Calculations on alpha-LiIO3 with r2SCAN, static, by perturbation theory yield a max. static d_eff (all polarizations parallel) of 9.34 pm/V and a static Kurtz–Perry effective NLO coefficient d_KP of 7.771 pm/V.

With r2SCAN, we obtain for a (211) slab of cubic Hg4SeS3 (space group P-43m) an E_surf of 0.2 J/m^2.

With r2SCAN, we obtain for Mg3Au2Zn (space group P-3m1) a net magnetic moment μ of 0.0 μB/atom.

With r2SCAN+rVV10, we obtain for Sr3MgTa2O9 (space group P-3m1) a G-modulus of 98 GPa and a modulus of elasticity in tension of 243 GPa.

Calculations on CdZn4Te4S (space group Imm2) with HSE06 yield a computed E_gap of 2.0 eV.

Calculations on a (101) slab of tetragonal CaMn4Al8 (space group I4/mmm) with r2SCAN yield an E_surf of 1.5 J/m^2.

With PBE0, we obtain for geikielite (MgTiO3) (space group R-3) a total (electronic + ionic) dielectric constant of 18. In experiments on it, the static permittivity is 16 (ceramic, at 1 MHz).

With phonons alone in r2SCAN, at 300 K, we obtain for orthorhombic CaNbO3 an electronic mean free path ℓ at T = 300 K from r²SCAN, with any spin–orbit coupling correction included of 6.4 nm and a resistivity due to electron-phonon scattering at 300 K of 23.85 μΩ·cm.

With HSE06, we obtain for YAgTe2 (space group P-421m) a computed E_gap of 1.4 eV.

With r2SCAN, we obtain for tetragonal HfNiAu (space group I4mm) a bulk elastic modulus of 174 GPa.

With HSE06, we obtain for rock-salt MgSe a computed lowest direct bandgap of 3.54 eV, a ρ of 4.20 g/cc and a decomposition energy (negative if stable) of 16 meV atom⁻¹. In the lab, it shows a density of 4.2 g/cm³ (rock salt). In the lab, MgSe (zinc blende, F-43m) shows a band gap of 4.05 eV (300 K).

With r2SCAN with independent particles and HSE06's gap, at long wavelengths, we obtain for tetragonal Sr3Al2O6 (space group I4/mmm) (gap: HSE06, wavelength: 589, thickness: 500) a n(0) (IPA) of 1.80 and an IPA birefringence Δn(0) in the static limit of 0.024. Experimentally, Sr3Al2O6 (phase not stated) has a refractive index of 1.728 (at 589 nm).

With r2SCAN+rVV10, we obtain for orthorhombic Ca(N3)2 (space group Fddd) a maximum M_2 (longitudinal acoustic mode) of 9.32 10⁻¹⁵ s³/kg, a Brillouin figure (n⁷p²/ρv)_max of 732 10⁻⁹ m² s/kg, a pressure coefficient of the mean refractive index of 10.57 10⁻³ per GPa and a maximum stress-optic coefficient of 18.04 per TPa.

With strained cells' stresses (r2SCAN), we obtain for Ba4In2Te2Se5 (space group P4/mbm) a longitudinal modulus C_L as entered in AMSET of 52 GPa.

With r2SCAN, we obtain for rhombohedral Sc5Zr3N8 (space group R-3m) a formation energy from the elements of -2.1 eV/atom.

Calculations on Ti3SnO8 (space group Cmmm) with PBE0 yield a computed lowest direct bandgap of 4.18 eV, a ρ of 5.04 g/cc and a decomposition energy (negative if stable) of 47 meV atom⁻¹.

Calculations on orthorhombic PtGe with the Boltzmann equation for a metal (r2SCAN, scaled by Ziman's formula, with PBEsol's spin-orbit correction) yield an electrical resistivity due to phonon scattering at 77 K in the Ziman approximation, using r2SCAN with any correction for spin-orbit interaction of 5.61 μΩ·cm.

Calculations on a (110) slab of orthorhombic BaZn2O3 (space group Immm) with PBEsol yield an E_surf of 0.8 J/m^2.

Calculations on rhombohedral V2Mo2O11 (space group R-3m) with r2SCAN+rVV10 yield a computed E_gap of 0.9 eV.

Calculations on tetragonal La2Y2O (space group P4/mmm) with r2SCAN, from the optical spectrum yield a Drude plasma energy ħω_p of 3.81 eV.

With G0W0 from r2SCAN, with spin-orbit coupling where it matters, averaged at 300 K, over all directions, we obtain for galena (PbS) a ⟨m_e*⟩ (G₀W₀) of 0.115 m_0.

Calculations on a (112) slab of monoclinic Pr3Mg7In4 (space group C2/m) with r2SCAN+rVV10 yield an E_surf of 1.0 J/m^2.

With r2SCAN, we obtain for hexagonal Nd3CuGeS7 (space group P63) (remark: 4f moments left out) a net magnetic moment μ of 0.0 μB/atom.

Calculations on the (101) surface of NaTl (space group Cmcm) with r2SCAN+rVV10 yield an E_surf of 0.4 J/m^2.

Calculations on tetragonal BaAu2Sn2 (space group P4/nmm) with G0W0 from r2SCAN yield a hot-electron lifetime at 2 eV (G0W0) of 11.1 fs, an inelastic mean free path (IMFP) of 2 eV electrons from G₀W₀ of 7.2 nm, an inelastic mean free path (IMFP) of 5 eV electrons from G₀W₀ of 1.6 nm, a G0W0 hole lifetime at 2 eV of 5.9 fs and an inelastic mean free path (IMFP) of 2 eV holes from G₀W₀ of 3.8 nm.

With an optimally tuned hybrid (PBE-based), we obtain for hexagonal Ga4TeSe3 (space group P63mc) a tuned short-range Fock exchange fraction α of 33.7 % and a Wannier spread Ω of the orbital used for tuning of 3.50 Å².

Calculations on orthorhombic ScSbS3 (space group Pnma) (temperature: 300) with r2SCAN+rVV10 yield a c-axis lattice thermal conductivity at 300 K from the Boltzmann transport equation with r2SCAN of 1.12 W m⁻¹ K⁻¹.

With r2SCAN, we obtain for a (321) slab of A15 Mo3Ga an E_surf of 3.0 J/m^2.

With Boltzmann equation in the hybrid HSE06, we obtain for Sm2Sn2O7 (space group Fd-3m) a coherence fraction κ_C/κ_L at 300 K (HSE06, BTE) of 12.37 %, a ratio of κ_L along the most conductive direction to that along the least conductive at 300 K (Boltzmann transport, HSE06) of 1.00, a phonon thermal conductivity κ_ph in the direction where it is lowest, from the Boltzmann equation with HSE06 at 300 K of 3.82 W m⁻¹ K⁻¹, an average phonon linewidth as a percentage of frequency at 300 K from a BTE calculation at the HSE06 level of 3.57 %, an average κ_L at 300 K (HSE06, BTE) of 3.82 W m⁻¹ K⁻¹ and a directionally averaged HSE06 κ_L at 300 K with 20 nm grains of 1.68 W m⁻¹ K⁻¹.

With r2SCAN, for the best-conducting or the mean polarisation, we obtain for orthorhombic SrPtIn (space group Pnma) (wavelength: 827, thickness: 10) (remark: above a zero of ε1 at 6.48 eV that is too damped to count) a lowest plasmon excitation energy (polarization-averaged or polarized along the best-conducting direction) of 11.47 eV.

Calculations on orthorhombic Y3Te2 (space group Pnma) with r2SCAN, from the Fermi surface yield an average unscreened plasma frequency of 1.89 eV.

Calculations on Ga2Hf5N3 (space group R-3m) with r2SCAN, with independent particles yield an extinction coefficient k of the film at 365 nm of 2.69 and a 365 nm refractive index (RI) of the film of 1.85.